Calculated properties

Task: estimate the GGA-PBEsol result for the yttrium rhodium phosphide YRhP (space group P6<sub>3</sub>/mmc, hexagonal).
Answer: average linear CTE at 300 K from full quasi-harmonic PBEsol calculations 8.3 ppm/°C and PBEsol share of the thermal expansion from γ > 0 modes offset by γ < 0 modes at 300 K 5 %

Q: What does r²SCAN give for the thallium titanium oxide Tl<sub>2</sub>TiO<sub>3</sub> (space group Cmcm, orthorhombic)?
A: The electron band mass is 0.40 m₀.

Task: estimate the r2SCAN+rVV10 result for Ga<sub>2</sub>ICl<sub>7</sub> (space group C2, monoclinic).
Answer: calculated lowest direct bandgap 2.33 eV

Task: estimate the Boltzmann equation in r2SCAN result for MgGe(PO<sub>4</sub>)<sub>2</sub> (space group C2/m, monoclinic) (temperature: 300).
Answer: average lattice thermal conductivity at 300 K from the Boltzmann transport equation with r2SCAN 10.22 W/m-K